DFT results

| compound | space group | system | functional | remark | result |
|---|---|---|---|---|---|
| WRe | Cmmm | under biaxial strain of -2% in the (100) plane | PBEsol | - | density of states within about 0.2 eV of the Fermi energy 0.816 states/eV per atom; Fermi velocity averaged over the Fermi surface 7.210 10⁵ m/s; strain energy 18.26 meV per atom; mean in-plane stress (negative in compression) -9.591 GPa |
| FeNiBP | Pm | - | PBE | - | density of states within about 0.2 eV of the Fermi energy 0.570 states/eV per atom |
| Pb2Ga2Te5 | P-3m1 | - | MS2 | - | density of states within about 0.2 eV of the Fermi energy 0.381 states/eV per atom |
| LiNiSn2 | P-3m1 | - | LAK | - | density of states within about 0.2 eV of the Fermi energy 0.426 states/eV per atom; Fermi velocity averaged over the Fermi surface 7.479 10⁵ m/s |
| Ti2CS2 | I4/mmm | +1% equibiaxial strain in (001), other strain components zero | r²SCAN+rVV10 | doubtful | density of states within about 0.2 eV of the Fermi energy 0.211 states/eV per atom |
| TaNb3N4 | R-3m | - | r2SCAN | - | density of states within about 0.2 eV of the Fermi energy 0.438 states/eV per atom |
| InGa3N3As | P3m1 | - | LDA | - | density of states within about 0.2 eV of the Fermi energy 0.120 states/eV per atom |
| SrSbP | P4/nmm | +0.8% biaxial strain in the (001) plane | PBEsol | doubtful: the k-mesh, or the interpolation on it, may be too coarse | density of states within about 0.2 eV of the Fermi energy 0.097 states/eV per atom |
| Ag6ZnSn | Pmm2 | - | PBEsol+SOC | - | density of states within about 0.2 eV of the Fermi energy 0.335 states/eV per atom |
| TaNb4N5 | C2/m | - | BLYP | - | density of states within about 0.2 eV of the Fermi energy 0.371 states/eV per atom |
| Zr2FePt3 | R-3m | - | PBE | - | density of states within about 0.2 eV of the Fermi energy 0.940 states/eV per atom; degree of spin polarisation around E_F -36.70 %; largest single-site spin moment (m_max) 2.561 Bohr magnetons |
| α′-Ag3In | Pm-3m | - | PBE | doubtful | density of states within about 0.2 eV of the Fermi energy 0.316 states/eV per atom; Fermi velocity averaged over the Fermi surface 11.80 10⁵ m/s |
| VS2 | - | free-standing 2D crystal, -2.4% equibiaxial in-plane strain | PBEsol | doubtful | density of states within about 0.2 eV of the Fermi energy 0.748 states/eV per atom; largest single-site spin moment (m_max) 0.008 Bohr magnetons; strain energy 13.01 meV per atom |
| NbMo | Pm-3m | - | PBEsol | - | density of states within about 0.2 eV of the Fermi energy 0.580 states/eV per atom |
| LuS | P6_3/mmc | - | PBE+D3(BJ) | - | density of states within about 0.2 eV of the Fermi energy 0.579 states/eV per atom; Fermi velocity averaged over the Fermi surface 4.648 10⁵ m/s; relative energy (rocksalt phase = 0) 102.5 meV per atom |
| In2PSb | R-3m | - | revPBE+D3(BJ) | - | density of states within about 0.2 eV of the Fermi energy 0.487 states/eV per atom; Fermi velocity averaged over the Fermi surface 7.809 10⁵ m/s |